Calculated properties

In3AlGaP2As3 (Pm, No. 6), -2.4% uniaxial strain along [001] by PET-OMAD-S (machine-learned potential) => energy relative to the unstrained cell 4.524 meV/atom, uniaxial stress, positive in tension -2.409 GPa
HfNb2Si2C5 (R3m, No. 160), -4.5% biaxial strain in the (0001) plane by DFT (PBEsol) => density of states within about 0.2 eV of the Fermi level 0.444 states/eV per atom, energy relative to the unstrained cell 65.07 meV/atom, mean in-plane stress, positive in tension -19.08 GPa
YAgCd (C2/m, No. 12), on the lattice of YAgAl by DFT (PBEsol) => mean distance to the nearest neighbour 2.749 Å, mean distance from the Cd site to its 10 nearest neighbours 3.017 Å
NbCo3Ge2 (P4/mmm, No. 123) by DFT-LDA (remark: doubtful: the smearing may have much effect on the result) => net magnetic moment 0.0 μB per atom
CaZn2O3 (Pmmn, No. 59) by PET-OMat-S (machine-learned potential) => elastic Debye temperature 462.9 K
LiLa2FeO6 (R-3), -1% biaxial strain in the (11-20) plane by r2SCAN meta-GGA (remark: not the ground state; doubtful) => mean electron effective mass 1.48 electron masses
PbTaNbV2O11 (R3m, No. 160), -2% biaxial strain in the (0001) plane by PET-MAD-S 1.6 (machine-learned potential) => volume 15 Å³ per atom
MnFe8Pt3 (P2/m) by HSE06 hybrid DFT (remark: not the ground state) => density of states within about 0.4 eV of the Fermi level 0.288 states/eV per atom, spin polarisation near the Fermi level -38.95 %, largest spin moment on one atom 4.133 μB